Task: estimate the r²SCAN molecular dynamics result for a PKA on the Si sublattice of Si3N4 (structure: β-Si3N4, coordination: 4 N, cell: 182 atoms, temperature: 0 K, knock-on direction: approx. 3° off [0001], angle from direction to a bonded neighbor: 31°, impact parameter: 0.1 Å to Si 2.9 Å ahead).
Answer: maximum kinetic energy of any atom other than the PKA at a recoil energy of 106 eV 32.7 eV

Task: estimate the PBEsol with a finer k-mesh on r²SCAN+rVV10 geometries result for a ferroelectric o-phase (Pca21) Hf0.5Zr0.5O2 (001) layer between two grounded O-terminated RuO2 (100) contacts (8 cation planes thick, ordered alloy, rutile RuO2 strained to fit the film, abrupt single-domain model, polarization counted from cubic fluorite, with 1/2 O added for each outermost cation at its top interface, polarized toward the top interface) (remark: the same calculation in HSE06 missed its lab check).
Answer: electron injection barrier at the electrode from which the polarization points away 3.13 eV, EC − EF at the interface that the polarisation points towards 3.58 eV, hole barrier height for polarization directed away from the interface 0.95 eV and p-type Schottky barrier with polarisation pointing towards the interface 0.50 eV

Q: What does PBEsol on r²SCAN+rVV10 geometries give for BaZrO3 perovskite with 2 H_i and 1 V_Ba per 8 f.u. (lowest-energy ordering among those sampled, stress-free, SG Pmm2, pseudocubic lattice parameters ordered a ≤ b ≤ c) (remark: this method missed its lab check)?
A: The optical dielectric constant ε_opt (E ∥ a) is 4.80, the high-frequency relative permittivity ε∞ in the b direction is 4.81 and the ε^∞_cc is 4.58.

Q: What does ωB97X-D3(BJ) give for the reactant complex of the gas-phase ligand exchange Ti(N(CH3)2)4 + AlI3 → Ti(N(CH3)2)3I + Al(N(CH3)2)I2 (spin singlet)?
A: The Al-N bond distance (bond that forms during the reaction) is 1.92 Å and the Mayer bond order of the Al–N bond formed in the reaction is 0.66.

Q: What does r²SCAN+rVV10 give for a short-circuited IrAl(110)/wurtzite AlN(0001)/IrAl(110) capacitor (8 cation planes thick, CsCl-type IrAl strained to fit the film, abrupt single-domain model, polarized from bottom to top, with one N vacancy in the outermost layer at the top interface, one per 83 Å², neutral cell, planes counted from the interface that the polarization points away from) (remark: not checked against measurements; the electrode is strained by up to 5.8%)?
A: The average Bader charge of the cations in cation plane 1 is 2.39 e, the average Bader charge of the cations in cation plane 2 is 2.40 e, the average Bader charge of the cations in cation plane 3 is 2.40 e, the average Bader charge of the cations in cation plane 4 is 2.40 e, the average Bader charge of the cations in cation plane 5 is 2.40 e and the average Bader charge of the cations in cation plane 6 is 2.40 e.

Q: What does rev-vdW-DF2 give for the elementary step cyclo[CH(SiCl3)CHCHCHCH]_ads → Cp_ads + SiCl3_ads at the silicon-terminated Mo5Si3(110) surface (remark: not checked against measurements)?
A: The reaction energy for separately adsorbed reactants and products is -0.11 eV.

Task: estimate the r²SCAN on r²SCAN+rVV10 geometries result for a surface O atom (bonded to Hf, and to Si of the adsorbate; accepting an H bond from O; level with the adsorbate-free surface's top heavy atom) beside the adsorbed product of the step O-SiH2(NEt2)* + H2O → O-SiH2(OH)* + HNEt2 (earlier: SiH2(NEt2)2 binds at O-H and loses NEt2 as HNEt2) on hydroxylated (-111) face of monoclinic-phase HfO2 bearing 2.3 terminal and 2.3 bridging OH groups per square nanometer (at a coverage of 0.76/nm²) (remark: the product may have lower forms).
Answer: Bader atomic charge q(O) in the electronic ground state -1.46 e and final-state Bader charge of O, including the core-hole charge -0.84 e

Q: What does PBE0-D3(BJ)//ωB97X-D3(BJ) give for the gas-phase dissociative ionization e⁻ + SbCl2(NEt2) → SbCl(NEt2)⁺ + Cl + 2 e⁻ (remark: not checked against measurements)?
A: The thermodynamic energy threshold E_thr at 0 K is 10.10 eV.

Q: What does harmonic transition-state theory on r²SCAN+rVV10//rev-vdW-DF2 give for AlI3(ads) → AlI2(ads) + I(ads) on Al3Ti(110) (Al termination, Al precoverage 17.1 nm⁻²) (surface cell area 1.4 nm²) (remark: the same calculation in rev-vdW-DF2 missed its lab check on clean surfaces' barriers; the surface itself rearranges; may be too fast, as any rise to the separated fragments isn't counted)?
A: The log10(k1/s⁻¹), forward step, T = 200 °C is 13.0, the log10(k1/s⁻¹), forward step, T = 300 °C is 13.1 and the log10(k1/s⁻¹), forward step, T = 400 °C is 13.0.

Q: What does r²SCAN give for a W-for-Al substitution (W_Al) in alpha-Al2O3 (space group #167) (net magnetization 1 μB (q = -2), 0 μB (q = -3)) (remark: one charge is never the lowest (negative U); one vibration describes it poorly; a lower state was found; such values missed their lab check)?
A: The HR factor, q = -2, starting at the q = -3 geometry is 39, the ħω_eff, charge state q = -2, along the -2/-3 configuration coordinate is 36 meV, the HR factor, q = -3, starting at the q = -2 geometry is 35, the ħω_eff, charge state q = -3, along the -2/-3 configuration coordinate is 37 meV and the spectral width of the emission at T = 0 K (h⁺ capture, initial q = -3) is 0.57 eV.

Q: What does r²SCAN give for vacancy-mediated Na diffusion in cubic Al2Au (space group #225) (on the Al sublattice, in a pair with one Al vacancy)?
A: The q_Bader(Na) at the transition state is 0.78 e, the μ(Na) at the transition state is 0 μB, the transition-state relaxation volume is 9.8 Å^3, the d_min(Na-Au) at the TS is 2.69 Å and the d_min(Na-Al) at the TS is 3.09 Å.

Q: What does PBE0-D3(BJ)/SMD//B3LYP-D4 give for the aqueous cleavage of the Si-C bond of Si(OH)3-CF3 (a cluster model of a low-k film, as made or after a plasma) by HF2⁻ (3 further explicit waters, etchant at 1 mol/L, associative path) (remark: this method missed its lab check)?
A: The reactant-complex free energy at 25 °C, referenced to the free reactants is -0.5 kJ mol⁻¹, the ΔG at 25 °C from the separated reactants to the first transition state (Si–F bond formation with hydrogen transfer) is 19.7 kJ mol⁻¹, the ΔG(separated reactants → intermediate adduct) at 25 °C is -5.7 kJ mol⁻¹, the ΔG(isolated reactants → transition state 2) for Si–C cleavage accompanied by H transfer at 25 °C is 62.0 kJ mol⁻¹ and the product-complex free energy at 25 °C, referenced to the free reactants is -110.0 kJ mol⁻¹.